Compound	Space group	Theory	Electron band mass [m_0]
CaLaON	Pbcm	DFT (r2SCAN)	0.66
Cr2Se2IBr	Pmm2	r2SCAN+rVV10	0.65
cubic double perovskite Ba2LuOsO6	-	DFT (r2SCAN)	0.75
BaCoBr4	I41/amd	r2SCAN+U+rVV10	15.00
K3Na2OsO6	C2/m	DFT (r2SCAN)	3.00
BaYAgTe3	C2/m	r2SCAN+rVV10	0.39
NaCu2AsSe4	I-42m	DFT (r2SCAN)	0.16
AgBi6O4(PO4)4	P-1	DFT (r2SCAN)	13.00
BaNb10SiO19	P63	DFT (r2SCAN)	11.00
CsSm2CuSe4	Cmcm	r2SCAN+rVV10	0.57
Sr5Ru2N7	P-1	DFT (r2SCAN)	3.80
K2Lu(CO3)(PO4)	P21/m	DFT (r2SCAN)	0.60